| crystal | space group | system | method | remark | calculated band gap E$_{g}$ [eV] |
|---|---|---|---|---|---|
| SrCaAuP | F$\bar{4}$3m | - | HISS+SOC | - | 0.78 |
| KRbNa$_{2}$ZrTe$_{4}$ | P2 | - | HSE06 | - | 2.61 |
| Ag3Sn4 | R-3m | - | HSE06 | - | 0.00 |
| NaCuGa$_{2}$O$_{4}$ | P$\bar{6}$m2 | - | PBEsol+U | doubtful: the gap is so narrow that the bands may be crossed or inverted | 0.13 |
| K3RbSn2As4 | Cm | - | HSE06 | - | 1.56 |
| Nb$_{3}$CN$_{2}$ | Amm2 | - | HSE06 | - | 0.00 |
| MgBeCd$_{4}$Se$_{2}$Te$_{4}$ | C2 | -1% uniaxial strain along [010] | HSE06 | - | 1.80 |
| LiZrIrSn | F$\bar{4}$3m | - | mBEEF | - | 1.74 |
| KLiO | I4/mmm | - | r2SCAN | - | 1.96 |
| Sc$_{3}$VO$_{4}$Br$_{4}$ | Fmm2 | - | r2SCAN+D3(BJ) | - | 1.13 |
| Sr$_{3}$PbSe$_{4}$ | P4/mmm | +1% biaxial strain in the (001) plane | HSE06 | - | 1.82 |
| HfSnS$_{2}$Se$_{2}$ | Imm2 | - | HSE06 | - | 0.68 |
| ReIr3 | P63/mmc | - | r2SCAN+rVV10 | - | 0.00 |
| Tl$_{2}$ZrBr$_{5}$I | I4mm | on the lattice of Cs2ZrBr5I | evGW@r2SCAN | - | 5.01 |
| Fr$_{2}$ZnCdI$_{6}$ | P$\bar{3}$m1 | - | DD-r2SCANH | - | 3.97 |
| In$_{2}$AlP$_{2}$Sb | Cm | on the lattice of In2AlP2As | PBE0 | - | 1.85 |